When ordered Al<sub>0.125</sub>In<sub>0.75</sub>Ga<sub>0.125</sub>N [P3m1, #156] (lattice fixed to that of ScIn<sub>6</sub>GaN<sub>8</sub>) is calculated with DFT (LDA) (remark: doubtful: the gap is so narrow that the bands may be crossed or inverted), the computed VBM–CBM gap is 0.03 eV.

We ran DFT (PBEsol) on PbGe<sub>3</sub>Si<sub>6</sub> [Imm2, #44] and found that its average volume per atom is 22.4 Å3/atom.

We ran DFT (r2SCAN) on Y2LuAlO [#123] (at 15 GPa) and found that its unit-cell parameter a is 4.531 Å, its unit-cell parameter c is 4.388 Å, its theoretical density is 7.296 g/cm^3, its average nearest-neighbour interatomic distance is 2.414 Å, its shortest Lu–X distance (X in the first shell) is 2.194 Å and its longest Lu bond length in the first coordination shell is 2.194 Å.

We ran DFT (r2SCAN) on CrB-type YGe [Cmcm, #63] and found that its lowest zone-centre optic mode frequency (negative when imaginary) is 109.1 cm-1.

When BaBiAsO6 [P312] is calculated with r2SCAN+D3(BJ)-ATM, the lowest zone-centre optic mode frequency (negative when imaginary) is 92.78 cm-1, the average ε<sub>∞</sub> is 3.811, the directionally averaged long-wavelength refractive index is 1.952 and the linear birefringence (e-ray index minus o-ray index) is -0.277.

When AlNaCs<sub>2</sub>H<sub>6</sub> [Fm-3m, #225] is calculated with DFT (r2SCAN), the heat of formation is -0.33 eV atom⁻¹.

When AlGaInN<sub>3</sub> [P3m1, #156] (under biaxial strain of -1% in the (11-20) plane) is calculated with DFT (PBEsol) (remark: without LO-TO splitting), the highest optical phonon frequency at Γ is 757 cm-1.

We ran BLYP on ZnIrLaCa [Amm2, #38] and found that its average volume per atom is 25.6 Å3/atom.

When CdHOF [Pmn2<sub>1</sub>, #31] is calculated with DFT (r2SCAN), the low-frequency dielectric constant is 7.6.

We ran optB88-vdW on MgCaRb<sub>2</sub>Sb<sub>2</sub> [P-4m2, #115] (remark: doubtful) and found that its orientationally averaged effective hole mass (harmonic average) is 0.852 m_0.

We ran PET-OMAD-S (machine-learned potential) on AlGa5N6 [R3] and found that its bulk modulus B is 185 GPa.

We ran RPA@r2SCAN on RhKTe<sub>2</sub> [R-3m, #166] and found that its heat of formation is -0.70 eV atom⁻¹.

We ran DFT (PBEsol) on Cu<sub>3</sub>WTi<sub>4</sub> [P4/mmm, #123] and found that its lowest zone-centre optic mode frequency (negative when imaginary) is 75.02 cm-1.

When ordered ZnGe<sub>0.5</sub>Si<sub>0.5</sub>N<sub>2</sub> [I-42m, #121] (-1% [001] uniaxial strain) is calculated with DFT (r2SCAN), the average volume per atom is 10.7 Å3/atom.

We ran PET-OMAD-S (machine-learned potential) on HgCu<sub>2</sub>SiSe<sub>4</sub> [I-42m, #121] (under biaxial strain of -1.5% in the (001) plane) and found that its strain-induced change in total energy is 2.235 meV/atom and its average in-plane stress (tensile positive) is -1.098 GPa.

When ZnNbTi [Imm2, #44] is calculated with MACE-MPA-0 (machine-learned potential) (remark: doubtful: it relaxed to a cell whose proportions differ from the given one's by over 8%), the heat of formation is -0.04 eV atom⁻¹.

We ran RPA@r2SCAN on BaO [P6<sub>3</sub>/mmc, #194] (initial structure: wurtzite) and found that its E − E<sub>rocksalt</sub> is 58.18 meV/atom.

When B2 CuPd [Pm-3m, #221] is calculated with OFR2, the DOS within ~0.2 eV of E<sub>F</sub> is 0.964 states/eV per atom and the mean Fermi speed is 3.144 10⁵ m/s.

When MgPb<sub>3</sub>Se<sub>4</sub> [R-3m, #166] is calculated with GFN1-xTB (tight binding), the second-order elastic constant C<sub>44</sub> is 50.21 GPa, the Poisson's ratio from the Hill-averaged bulk and shear moduli is 0.330, the longitudinal sound velocity v<sub>l</sub> (polycrystalline) is 3.877 km s⁻¹, the transverse acoustic velocity v<sub>T</sub> in polycrystalline form is 1.955 km s⁻¹ and the θ<sub>D</sub> from elastic constants is 224.8 K.

When Pb4CdTe2Se3 [Cm] is calculated with GFN1-xTB (tight binding), the maximum zone-centre phonon frequency ω<sub>max</sub> of the modelled cell is 168.2 cm-1.

When MnO [R3m, #160] is calculated with PBEsol+DMFT, the largest persistent d-electron local moment in the paramagnet is 4.770 Bohr magnetons and the maximum equal-time d-shell moment is 4.794 Bohr magnetons.

When ordered Rb<sub>1.5</sub>K<sub>0.5</sub>S [P-4m2, #115] is calculated with PBE0-1/3, the average volume per atom is 37.8 Å3/atom.

When SnTiBa<sub>2</sub>O<sub>6</sub> [C2/m, #12] (lattice fixed to that of Ba<sub>2</sub>PbSnO<sub>6</sub>) is calculated with HSE06+BSE, the index of refraction at 589 nm (excitons included) is 2.389.

We ran AM05 on Sr2Cu2MgO2S2 [I4/mmm] and found that its average volume per atom is 15.3 Å3/atom.